Compound; Space group; Method; Volume [Å³/atom]
Cd3WS6; Fm-3m; DFT-PBE; 24.0